DFT results

Formula	Symmetry	Functional	DOS within ~0.4 eV of E_F [states/eV per atom]
tetragonal Ba4GeAs	P4/mmm	SCAN	0.525